Computed values

| compound | symmetry | functional | result |
|---|---|---|---|
| thallium indium uranium sulfide Tl2InUS4 | P2/m, #10 | r2SCAN+rVV10 | sizes of spin moments (with spin-orbit coupling, U) 2.16 μB; net spin moment (with spin-orbit coupling) 2.58 μB per formula unit |
| lithium neptunium oxide Li7NpO6 | R3, #146 | r2SCAN+U | sizes of spin moments (with spin-orbit coupling, Np) 1.74 μB; net spin moment (with spin-orbit coupling) 1.92 μB per formula unit |
| Bi2CmTiNbO9 | P21 | r²SCAN | sizes of spin moments (with spin-orbit coupling, Cm) 6.21 μB |
| potassium gadolinium telluride KGdTe4 | P4/nbm, #125 | r2SCAN+rVV10 | sizes of spin moments (with spin-orbit coupling, Gd) 7.04 μB |
| Hf-Mn-Rh compound Hf4Mn3Rh | P2/m, #10 | r²SCAN | sizes of spin moments (with spin-orbit coupling, Rh) 0.19 μB |
| rubidium sodium uranium chloride Rb2NaUCl8 | P2/m, #10 | r2SCAN+U | sizes of spin moments (with spin-orbit coupling, U) 1.02 μB; net spin moment (with spin-orbit coupling) 0.93 μB per formula unit |
| Sc3Zr3RuBi2 | P-62m | r²SCAN | sizes of spin moments (with spin-orbit coupling, Sc) 0.15 μB; net spin moment (with spin-orbit coupling) 1.49 μB per formula unit |
| KNpO2(NO3)3 | C2/c | r2SCAN+U | sizes of spin moments (with spin-orbit coupling, Np) 0.72 μB; net spin moment (with spin-orbit coupling) 0.93 μB per formula unit |
| Eu-Mg-Pb compound EuMgPb | Pnma, #62 | r²SCAN | sizes of spin moments (with spin-orbit coupling, Eu) 6.89 μB; net spin moment (with spin-orbit coupling) 7.03 μB per formula unit |
| BiCu3Cr4O12 | Im-3 | r2SCAN+U | sizes of spin moments (with spin-orbit coupling, Cr) 2.25 μB |
| Co-Ir compound Co2Ir | P6/mmm, #191 | r²SCAN | sizes of spin moments (with spin-orbit coupling, Co) 2.07 μB; sizes of spin moments (with spin-orbit coupling, Ir) 0.66 μB; net spin moment (with spin-orbit coupling) 4.55 μB per formula unit |
| cesium ytterbium copper chloride Cs2YbCuCl6 | Fm-3m, #225 | r2SCAN+rVV10 | sizes of spin moments (with spin-orbit coupling, Yb) 0.53 μB; sizes of spin moments (with spin-orbit coupling, Cu) 0.26 μB; net spin moment (with spin-orbit coupling) 0.89 μB per formula unit |
| thallium beryllium chromium telluride TlBeCrTe3 | P21/m, #11 | r2SCAN+rVV10 | sizes of spin moments (with spin-orbit coupling, Cr) 3.19 μB |
| strontium europium gold phosphide SrEuAu2P2 | P-3m1, #164 | r²SCAN | sizes of spin moments (with spin-orbit coupling, Eu) 6.79 μB; net spin moment (with spin-orbit coupling) 6.96 μB per formula unit |
| francium gadolinium copper sulfide Fr2Gd4Cu4S9 | C2/m, #12 | r²SCAN | sizes of spin moments (with spin-orbit coupling, Gd) 6.93 μB |
| sodium bismuth nickel oxide Na2BiNi2O6 | C2/m, #12 | r2SCAN+U | sizes of spin moments (with spin-orbit coupling, Ni) 1.45 μB |